Calculated properties

| Compound | Case | Method | Remark | Result |
|---|---|---|---|---|
| amorphous InGaZnO4 quenched at 270 K/ps | In atom (bonded to 5 O at 2.03 to 2.48 Å), defect-free quenched configuration #8 | HSE06 on r2SCAN geometries | such values missed their lab check, which had only other elements; a learned potential made the glass | ¹¹⁵In NMR quadrupolar coupling parameter C_Q -237 MHz |
| α-quartz silicon dioxide | substitutional copper impurity at the silicon site, charge 0, spin 3/2, about C2 symmetry, nucleus: Si with 4 O at 1.61 Å, 5.84 Å from the atom with the most spin, mean of 2 alike | HSE06 | the isotropic part lacks core polarization | ²⁹Si HFC Axx (principal value of smallest magnitude) -0.31 MHz; ²⁹Si hyperfine parameter A2 (principal values ordered by magnitude) -0.34 MHz; ²⁹Si HF tensor principal value Aii (largest in magnitude) -0.80 MHz |